DFT-PBE gives monoclinic Sn2GeSi3N8 (Pm, #6) (+2.4% uniaxial strain along [001], other dimensions held) (remark: doubtful: the cell isn't fully relaxed) a calculated smallest direct gap of 1.608 eV. rev-vdW-DF2 predicts that Sc2Ge2Te5 (P-3m1) (-2.4% biaxial strain in the (0001) plane) has a calculated smallest direct gap of 0.779 eV.